Simulation summary

Compound & Space group & Theory & Remark & Result \\
\hline
YInS2 & R-3m & r2SCAN+rVV10 & - & magnetic moment 0.00 μB/atom \\
Cs2Au3As2 & P-3m1 & r2SCAN+rVV10 & - & bulk modulus 21 GPa \\
LaMgCu2 & No. 166 & r2SCAN & - & volume 20.9 Å³/atom \\
Tm3Au4 & No. 148 & PBE & - & shear modulus 30.3 GPa; Young's modulus 82 GPa \\
HfCrB4 & No. 55 & r2SCAN & - & density 8.52 g/cm³; energy above competing phases 24 meV/atom; cohesive energy 6.46 eV/atom; states at Fermi level 0.27 per eV per atom \\
PuMn2Ge2 & No. 139 & r2SCAN & - & magnetic moment 0.00 μB/atom \\
MnNbSbO6 & No. 102 & r2SCAN+U & - & density 5.70 g/cm³ \\
MgMn2Ni4Al & P4/mmm & r2SCAN & - & formation energy -0.33 eV/atom \\
SmAg2Ge2 & No. 139 & r2SCAN & 4f levels left out & theoretical band gap 0.00 eV \\
AcSbTe & P4/nmm & r2SCAN & - & density 7.68 g/cm³; energy above competing phases 9 meV/atom; cohesive energy 4.26 eV/atom; states at Fermi level 0.15 per eV per atom \\
CsLi3S2 & C2/m & r2SCAN & - & density 2.74 g/cm³; energy above competing phases 24 meV/atom; cohesive energy 3.31 eV/atom \\
Mg(BF4)2 & No. 4 & r2SCAN & - & magnetic moment 0.00 μB/atom \\